Calculated properties

TiS in P63/mmc
functional: phonons alone in PBEsol, at 300 K
electron mean free path at room temperature: 5.3 nm

Hf2AlN MAX phase
functional: r2SCAN
magnetic moment: 0.00 μB/atom

Cs2LiAlH6 in Fm-3m
functional: r2SCAN+rVV10
mean atomic volume: 14.8 Å³/atom

Ca3SnGe2Te6 in Pm, No. 6
functional: a switching path
intrinsic coercive electric field Ec: 2.0 MV/cm

CaPb3S4 in R-3m, No. 166
functional: r2SCAN
calculated lowest direct bandgap: 1.21 eV

Cu3In7Sn2S16 in Pmm2, No. 25
functional: r2SCAN, of the electrons alone, at long wavelengths
refractive index n: 2.913
optical birefringence: 0.073

CaY3ScSi3 in P-31m
functional: PBEsol
lowest plasma frequency ωp along any direction: 1.20 eV
maximum plasma frequency over all directions: 1.29 eV
rms electron velocity at the Fermi level: 1.45 10⁵ m/s
product of bulk resistivity and electron mean free path: 48.9 10⁻¹⁶ Ω m²
ρ × λ (best axis): 48.3 10⁻¹⁶ Ω m²
resistivity times electron mean free path along the axis where the product is largest: 50.0 10⁻¹⁶ Ω m²

Cs3AgSi4 in Pmmn, No. 59
functional: r2SCAN
heat of formation: -0.14 eV per atom

LaZnPO in P4/nmm, No. 129
functional: r2SCAN
D_calc: 5.75 g/cm³
E_hull (compound itself excluded from the hull): -111 meV atom⁻¹
atomisation energy per atom: 5.00 eV per atom

In2AlAsTe3 in Pmm2, No. 25
functional: r2SCAN with spin-orbit coupling
fraction of the CBM spin texture along a single axis (r2SCAN): 50 %
CB-edge spin splitting Δc from r2SCAN: 29 meV
single-axis spin fraction at the valence band edge in r²SCAN: 83 %
spin splitting at the top of the valence band with the r2SCAN meta-GGA: 60 meV
Rashba parameter at the conduction band minimum (r2SCAN): 0.65 eV Å

Ca4N2S in Fd-3m
functional: r2SCAN
magnetic moment: 0.00 μB/atom

YbZn2P2 in P-3m1, No. 164
functional: r2SCAN
heat of formation: -0.86 eV per atom

K2AgAs in Cmcm, No. 63
functional: vdW-DF3-opt2
calculated band gap: 1.19 eV

NaLiO in P63/mmc
functional: vdW-DF3-opt2
D_calc: 2.42 g/cm³
E_hull (compound itself excluded from the hull): 65 meV atom⁻¹

TiNi2Si2 in I4/mmm, No. 139
functional: r2SCAN
D_calc: 5.78 g/cm³
atomisation energy per atom: 5.31 eV per atom
electronic density of states at the Fermi level N(EF): 0.71 per eV per atom

Cs3Au3Sb2 in R-3m, No. 166
functional: an independent-particle absorption spectrum (r2SCAN, shifted to HSE06's gap)
independent-particle electronic dielectric constant: 7.62
polarization anisotropy of the absorption onset: 0.02 eV
calculated optical absorption edge minus bandgap: 0.08 eV

ordered GaSe0.75S0.25 in R3m, No. 160
functional: r2SCAN+rVV10
mean atomic volume: 23.8 Å³/atom

Rb2SeBr6 in Fm-3m
functional: r2SCAN+rVV10
heat of formation: -1.06 eV per atom

AgHgGaSe3 in C2221
functional: r2SCAN+rVV10
magnetic moment: 0.00 μB/atom

SrIn4 in I4/mmm, No. 139, wavelength: 633, thickness: 10
functional: PBEsol, for the best-conducting or the mean polarisation
first plasmon energy Ep (best-conducting or mean polarisation): 10.58 eV

YThS4Br in Pmm2, No. 25
functional: rev-vdW-DF2
magnetic moment: 0.00 μB/atom

indium(II) telluride (InTe) in Pm-3m, No. 221
functional: r2SCAN
D_calc: 7.01 g/cm³
E_hull (compound itself excluded from the hull): 379 meV atom⁻¹
atomisation energy per atom: 2.44 eV per atom
electronic density of states at the Fermi level N(EF): 0.59 per eV per atom
measured: InTe (I4/mcm): density 6.29 g/cm³ (298 K)

tetragonal silver(I) iodide
functional: HSE06+D3
calculated band gap: 2.27 eV
measured: AgI (wurtzite, P63mc): band gap 2.8 eV (300 K)

Rb4CdSb2 in R-3m, No. 166
functional: r2SCAN+rVV10
mean atomic volume: 48.7 Å³/atom